compound	symmetry	system	theory	remark	result
TeSe	P3221	-0.8% biaxial strain in the (0001) plane	PET-OMat-S+D3(BJ) (machine-learned potential)	-	energy relative to the unstrained cell 0.329 meV/atom; mean in-plane stress, positive in tension -0.237 GPa
In<sub>3</sub>PAsSb	Cm	-3.6% biaxial strain in the (001) plane, other dimensions held	DFT-PBE	-	energy relative to the unstrained cell 29.60 meV/atom; mean in-plane stress, positive in tension -4.645 GPa
NbSiC2	P63mc	-1.6% uniaxial strain along [11-20]	PET-OMat-S (machine-learned potential)	-	energy relative to the unstrained cell 2.632 meV/atom; uniaxial stress, positive in tension -4.356 GPa
ordered Cd<sub>0.5</sub>Zn<sub>0.5</sub>Te	P3m1	+1.5% uniaxial strain along [11-20]	DFT-PBE	-	energy relative to the unstrained cell 0.838 meV/atom; uniaxial stress, positive in tension 0.621 GPa
Ga3PAs2	P3m1	+1% biaxial strain in the (0001) plane	GFN1-xTB (tight binding)	-	energy relative to the unstrained cell 1.767 meV/atom; mean in-plane stress, positive in tension 1.198 GPa
InGa3Se2S2	P3m1	-2.25% biaxial strain in the (0001) plane, other dimensions held	optB88-vdW	-	energy relative to the unstrained cell 9.117 meV/atom; mean in-plane stress, positive in tension -2.680 GPa
InB<sub>2</sub>N<sub>3</sub>	Cmc2<sub>1</sub>	+1.5% biaxial strain in the (100) plane, other dimensions held	PET-OMAD-S (machine-learned potential)	-	energy relative to the unstrained cell 8.305 meV/atom; mean in-plane stress, positive in tension 10.30 GPa
Hf<sub>2</sub>S	P6<sub>3</sub>/mmc	+1.5% biaxial strain in the (11-20) plane, other dimensions held	PET-MAD-S 1.6 (machine-learned potential)	-	energy relative to the unstrained cell 8.058 meV/atom; mean in-plane stress, positive in tension 4.350 GPa
PtCu<sub>3</sub>	C2/m	-2.25% biaxial strain in the (100) plane	MACE-MPA-0 (machine-learned potential)	-	energy relative to the unstrained cell 13.53 meV/atom; mean in-plane stress, positive in tension -7.846 GPa
MgZnHgTe<sub>3</sub>	Imm2	+2% biaxial strain in the (001) plane, other dimensions held	SevenNet-l3i5+D3(BJ) (machine-learned potential)	-	energy relative to the unstrained cell 6.714 meV/atom; mean in-plane stress, positive in tension 1.598 GPa
Si<sub>2</sub>GeN<sub>4</sub>	P2<sub>1</sub>/m	+2.4% biaxial strain in the (100) plane	DFT-PBEsol	doubtful	energy relative to the unstrained cell 16.49 meV/atom
ordered W<sub>0.5</sub>Mo<sub>0.5</sub>N	Pmm2	+1.5% uniaxial strain along [010]	SevenNet-l3i5 (machine-learned potential)	-	energy relative to the unstrained cell 2.914 meV/atom; uniaxial stress, positive in tension 5.976 GPa
GeSSe	P3m1	-2.4% biaxial strain in the (0001) plane, other dimensions held	PBE+D3	-	energy relative to the unstrained cell 12.38 meV/atom; mean in-plane stress, positive in tension -4.002 GPa
CdTe	-	-4.5% uniaxial strain along [111], other dimensions held	PET-MAD-S 1.6 (machine-learned potential)	-	energy relative to the unstrained cell 13.94 meV/atom; uniaxial stress, positive in tension -2.906 GPa
InCrV<sub>2</sub>O<sub>8</sub>	C2/m	-2% biaxial strain in the (001) plane	PET-OMat-S (machine-learned potential)	-	energy relative to the unstrained cell 5.984 meV/atom; mean in-plane stress, positive in tension -3.600 GPa
ordered Ta<sub>0.5</sub>Nb<sub>0.5</sub>As<sub>0.5</sub>P<sub>0.5</sub>	Imm2	+1.6% uniaxial strain along [010], other dimensions held	PET-OMat-S (machine-learned potential)	-	energy relative to the unstrained cell 3.880 meV/atom; uniaxial stress, positive in tension 4.535 GPa
NiAs-type BaO	P63/mmc	-0.5% biaxial strain in the (0001) plane	DFT-PBE	-	energy relative to the unstrained cell 0.635 meV/atom; mean in-plane stress, positive in tension -0.790 GPa
HfPtS<sub>2</sub>Te<sub>2</sub>	-	two-dimensional (2D) nanosheet, +1.5% uniaxial strain along a shortest lattice vector, other dimensions held	DFT-PBE	-	energy relative to the unstrained cell 1.653 meV/atom; uniaxial stress, positive in tension 0.862 N/m
SnS<sub>2</sub>	-	two-dimensional (2D) nanosheet, +0.75% biaxial strain in its plane	PBE+D3(BJ)	-	energy relative to the unstrained cell 1.224 meV/atom; mean in-plane stress, positive in tension 0.677 N/m
ordered LiTa<sub>0.5</sub>Nb<sub>0.5</sub>O<sub>3</sub>	R-3	-1.2% uniaxial strain along [0001]	DFT-PBEsol	-	energy relative to the unstrained cell 1.107 meV/atom; uniaxial stress, positive in tension -2.563 GPa
Fe<sub>4</sub>Ni	Fmmm	-2% biaxial strain in the (001) plane	PET-OMat-S (machine-learned potential)	-	energy relative to the unstrained cell 8.816 meV/atom; mean in-plane stress, positive in tension -6.448 GPa
ordered W<sub>0.5</sub>Mo<sub>0.5</sub>O<sub>3</sub>	Amm2	-1% biaxial strain in the (001) plane	revPBE	-	energy relative to the unstrained cell 2.373 meV/atom; mean in-plane stress, positive in tension -2.574 GPa
Cd<sub>4</sub>Hg<sub>2</sub>SeS<sub>5</sub>	P3m1	+4.5% biaxial strain in the (11-20) plane, other dimensions held	DFT-PBEsol	-	energy relative to the unstrained cell 38.55 meV/atom; mean in-plane stress, positive in tension 4.871 GPa
ordered PbS<sub>0.25</sub>Se<sub>0.25</sub>Te<sub>0.5</sub>	C2/m	+0.75% uniaxial strain along [100]	PET-OMat-S (machine-learned potential)	-	energy relative to the unstrained cell 0.237 meV/atom; uniaxial stress, positive in tension 0.292 GPa